- MgRh2Zn2 in P4/mbm, tetragonal, (100) slab, film 13.8 angstroms in thickness: r²SCAN mean nearest-neighbor separation 2.556 Å, vertical distance between the film's topmost and bottommost nuclei 12.90 Å, shortest interatomic distance d_min 2.488 Å
- discandium trisulfide (Sc2S3) in P-3m1, trigonal, atomically thin sheet, thickness of 3 layers: HSE06+D3 mean nearest-neighbor separation 2.519 Å, height difference Δz between the highest and lowest atoms 24.23 Å, mean interlayer distance 9.199 Å
- SrRuGa, slab model of the (101) surface, thickness: approx. 8 Å, indexing: ordered cell, substitution: Al for outermost Ga: GGA-PBEsol mean nearest-neighbor separation 2.614 Å, height difference Δz between the highest and lowest atoms 6.605 Å, substituent–host nearest-neighbor distance in the film 2.454 Å
- Mo2P3As in Cm, monoclinic, (010) slab, film 7.9 angstroms in thickness: r²SCAN mean nearest-neighbor separation 2.307 Å, vertical distance between the film's topmost and bottommost nuclei 6.510 Å, shortest interatomic distance d_min 2.188 Å
- IrSiTe in P2_1/c, monoclinic, (100) slab, film 17.3 angstroms in thickness: HSE mean nearest-neighbor separation 2.439 Å, vertical distance between the film's topmost and bottommost nuclei 15.73 Å, shortest interatomic distance d_min 2.294 Å
- Pd3Au4Cu in C2/m, (010) surface, 4.0 Å film: r²SCAN mean nearest-neighbor separation 2.688 Å, vertical distance between the film's topmost and bottommost nuclei 2.103 Å, shortest interatomic distance d_min 2.632 Å
- Ti2Pt2In in P4/mbm, tetragonal, (100) slab, film 3.7 angstroms in thickness: r²SCAN mean nearest-neighbor separation 2.629 Å, vertical distance between the film's topmost and bottommost nuclei 3.082 Å, shortest interatomic distance d_min 2.555 Å
- Fr2RbNbTe4 in I-42m, tetragonal, (100) slab, film 9.2 angstroms in thickness: HSE (remark: doubtful: the cells may differ in a second way, such as a distortion that only some of them made, so their differences needn't come from the stated change) mean nearest-neighbor separation 3.059 Å, vertical distance between the film's topmost and bottommost nuclei 7.985 Å
- zinc tungsten oxide (ZnWO4), slab model of the (001) surface, ~8 Å slab cut parallel to {101} of the tetragonal parent structure, with Se occupying the outermost O sites: GGA-PBEsol mean nearest-neighbor separation 2.001 Å, height difference Δz between the highest and lowest atoms 8.642 Å, substituent–host nearest-neighbor distance in the film 2.347 Å
- CsCl-type GdCu, (110) slab, film 12.2 angstroms in thickness: GGA-PBEsol mean nearest-neighbor separation 2.869 Å, vertical distance between the film's topmost and bottommost nuclei 9.868 Å, shortest interatomic distance d_min 2.801 Å
- YAlO3 in Pnma, (001) surface, 10.3 Å film: HSE mean nearest-neighbor separation 1.946 Å, vertical distance between the film's topmost and bottommost nuclei 9.533 Å, shortest interatomic distance d_min 1.796 Å
- LaAgSeTe in R-3m, rhombohedral, (11-20) slab, film 7.1 angstroms in thickness: HSE mean nearest-neighbor separation 2.827 Å, vertical distance between the film's topmost and bottommost nuclei 5.295 Å, shortest interatomic distance d_min 2.770 Å
- TaWO4, slab model of the (100) surface, ~8 Å slab cut parallel to {001} of the tetragonal parent structure, with Mo occupying the outermost Ta sites: GGA-PBEsol mean nearest-neighbor separation 1.948 Å, height difference Δz between the highest and lowest atoms 7.040 Å, substituent–host nearest-neighbor distance in the film 1.936 Å
- Ti3Rh2Pd in P4/mmm, (110) surface, 6.1 Å film: r²SCAN mean nearest-neighbor separation 2.596 Å, vertical distance between the film's topmost and bottommost nuclei 4.666 Å, shortest interatomic distance d_min 2.550 Å
- Ba2Zn2Al in C2/m, monoclinic, (010) slab, film 4.9 angstroms in thickness: r²SCAN mean nearest-neighbor separation 2.832 Å, vertical distance between the film's topmost and bottommost nuclei 3.948 Å, shortest interatomic distance d_min 2.394 Å
- MgPdF6 in R-3, rhombohedral, (10-10) slab, film 5.8 angstroms in thickness: r²SCAN mean nearest-neighbor separation 1.897 Å, vertical distance between the film's topmost and bottommost nuclei 6.759 Å, shortest interatomic distance d_min 1.848 Å
- Ba5Bi2O2 in C2/m, monoclinic, (110) slab, film 10.3 angstroms in thickness: HSE mean nearest-neighbor separation 2.707 Å, vertical distance between the film's topmost and bottommost nuclei 9.202 Å, shortest interatomic distance d_min 2.397 Å
- Hf2ZrNbN3 in R3m, rhombohedral, (11-20) slab, film 6.3 angstroms in thickness: r²SCAN mean nearest-neighbor separation 2.100 Å, vertical distance between the film's topmost and bottommost nuclei 5.025 Å, shortest interatomic distance d_min 2.029 Å
- BeHgZnS3 in Imm2, orthorhombic, (100) slab, film 5.6 angstroms in thickness: HSE mean nearest-neighbor separation 2.232 Å, vertical distance between the film's topmost and bottommost nuclei 4.286 Å, shortest interatomic distance d_min 2.049 Å
- YPd2Zn4 in P42/mnm, (100) surface, 11.0 Å film: r²SCAN mean nearest-neighbor separation 2.583 Å, vertical distance between the film's topmost and bottommost nuclei 10.29 Å, shortest interatomic distance d_min 2.450 Å
- Sc4InGaN2 in P-6m2, hexagonal, (11-20) slab, film 4.8 angstroms in thickness: r²SCAN mean nearest-neighbor separation 2.292 Å, vertical distance between the film's topmost and bottommost nuclei 3.246 Å, shortest interatomic distance d_min 2.027 Å
- TaTi2O6 in P-31m, trigonal, (11-20) slab, film 5.0 angstroms in thickness: r²SCAN mean nearest-neighbor separation 1.854 Å, vertical distance between the film's topmost and bottommost nuclei 4.456 Å, shortest interatomic distance d_min 1.813 Å
- MgCd3S3Se in P3m1, (11-20) surface, 10.4 Å film: HSE mean nearest-neighbor separation 2.489 Å, vertical distance between the film's topmost and bottommost nuclei 9.047 Å, shortest interatomic distance d_min 2.372 Å
- VAu3 in P4/nmm, tetragonal, (110) slab, film 8.8 angstroms in thickness: GGA-PBEsol mean nearest-neighbor separation 2.660 Å, vertical distance between the film's topmost and bottommost nuclei 6.665 Å, shortest interatomic distance d_min 2.387 Å
- Ti3VC3 in Cmcm, (001) surface, 4.3 Å film: r²SCAN mean nearest-neighbor separation 2.017 Å, vertical distance between the film's topmost and bottommost nuclei 2.357 Å, shortest interatomic distance d_min 1.929 Å
- CaZnGa3 in I4mm, (100) surface, 6.2 Å film: r²SCAN mean nearest-neighbor separation 2.673 Å, vertical distance between the film's topmost and bottommost nuclei 4.716 Å, shortest interatomic distance d_min 2.514 Å
- HfZr3Nb in P-1, triclinic, (010) slab, film 21.0 angstroms in thickness: r²SCAN mean nearest-neighbor separation 2.878 Å, vertical distance between the film's topmost and bottommost nuclei 20.63 Å, shortest interatomic distance d_min 2.670 Å
- MgLaAgSi2 in I-4m2, tetragonal, (100) slab, film 6.4 angstroms in thickness: r²SCAN mean nearest-neighbor separation 2.616 Å, vertical distance between the film's topmost and bottommost nuclei 5.054 Å, shortest interatomic distance d_min 2.315 Å
- Pt2PdTe6 in P-31m, trigonal, (11-20) slab, film 10.5 angstroms in thickness: r²SCAN mean nearest-neighbor separation 2.659 Å, vertical distance between the film's topmost and bottommost nuclei 9.092 Å, shortest interatomic distance d_min 2.651 Å
- In4AlP3Sb2 in I-4m2, (100) surface, 8.6 Å film: HSE mean nearest-neighbor separation 2.574 Å, vertical distance between the film's topmost and bottommost nuclei 7.587 Å, shortest interatomic distance d_min 2.514 Å
- Mn2Rh3Ge in P-3m1, trigonal, (11-20) slab, film 8.5 angstroms in thickness: GGA-PBEsol mean nearest-neighbor separation 2.526 Å, vertical distance between the film's topmost and bottommost nuclei 6.518 Å, shortest interatomic distance d_min 2.470 Å
- V4W5 in C2/m, monoclinic, (001) slab, film 6.5 angstroms in thickness: r²SCAN mean nearest-neighbor separation 2.527 Å, vertical distance between the film's topmost and bottommost nuclei 5.511 Å, shortest interatomic distance d_min 2.499 Å